DFT results

| Compound | Space group | System | Theory | Remark | Result |
|---|---|---|---|---|---|
| ScZrRuCo | P4mm | - | optPBE-vdW | - | calculated Eg 0.00 eV |
| Au2AgAl | Cmmm | - | r²SCAN | - | E_form -0.19 eV atom⁻¹ |
| Zr2TiFe3 | R-3m | - | r²SCAN | doubtful | softest optical mode frequency at q = 0 (negative if unstable) 141.2 cm^-1 |
| Ru2IrNi | Pmm2 | - | MACE-MPA-0 (machine-learned potential) | - | bulk elastic modulus 302 GPa |
| ZrSn2Se4Te2 | P3m1 | +1.5% (0001) biaxial strain | DFT-LDA | - | calculated Eg 0.00 eV |
| MgSn2Bi2 | Cmc2_1 | same cell size and shape as MgSn2Sb2 | DFT-LDA | - | average DOS within approximately ±0.2 eV of the Fermi level 0.375 states/eV per atom |
| Cu3Au-type Pt3Pb | - | - | WC | without LO-TO splitting | maximum zone-center phonon frequency (no LO-TO splitting) 156 cm^-1 |
| Mg3ZnGa2Al3 | P-62m | - | rev-vdW-DF2 | - | E_form -0.12 eV atom⁻¹ |
| HgSiAsH | P3m1 | same cell size and shape as HgSiPH | MS2 | - | calculated minimum direct band gap 1.473 eV |
| CoNi3Mn4 | Im-3m | - | r²SCAN | - | average DOS within approximately ±0.4 eV of the Fermi level 0.258 states/eV per atom; spin polarisation in the vicinity of the Fermi level 19.41 %; frequency of the highest optical mode at Γ in the computed cell 297.2 cm^-1; maximum local spin moment 3.696 μ_B; energy of mixing ΔE_mix (reference states: NiMn and CoMn, both in space group Pm-3m) -43.87 meV atom⁻¹ |
| Y2Ga2AlN5 | R-3m | - | GGA-PBEsol | - | Debye temperature from elastic constants 573.2 K |
| Cu2ThBr6 | P-31m | - | rVV10 | doubtful: the cell is unstable against strain in DFT | elastic modulus C11 25.69 GPa; elastic modulus C12 40.88 GPa; elastic modulus C13 13.23 GPa; elastic modulus C33 31.09 GPa; elastic modulus C44 5.30 GPa |